TiNi2Cu (P4/mmm) / r²SCAN / electronic density of states near the Fermi level (within about 0.4 eV): 0.467 states/eV per atom
HfO2 (Pbcn) / HSE06 / effective mass of electrons: 0.93 m_e
TiPdSi (Pnma), (010) facet, film thickness 3.7 Å / HSE06 (remark: doubtful: it includes the strain energy of another functional's geometry) / γ_surf: 2.06 J/m^2
Sc3Hf2NbN6 (C2/m), (010) surface, 4.7 Å film / r²SCAN / avg. NN distance r_NN: 2.164 angstrom / slab thickness d between the centres of the outermost atoms: 3.022 angstrom / closest atom–atom distance: 2.133 angstrom
Ta4CoSi (P4/mcc), (101) surface, 5.8 Å film / HSE06 / electronic density of states near the Fermi level (within about 0.2 eV): 0.480 states/eV per atom
γ2-Mn5Al8 (R3m), Co substituting for Mn (next to 6 Al and 6 Mn), 1 in 10 / PBEsol / substitution energy E_sub: -0.24 eV
Sn3Si11C2 (P3m1) / revTPSS / electronic density of states near the Fermi level (within about 0.4 eV): 0.136 states/eV per atom
Au2AgZn, (110) slab, slab thickness of about 10 Å / PBEsol (remark: doubtful) / electronic density of states near the Fermi level (within about 0.2 eV): 0.236 states/eV per atom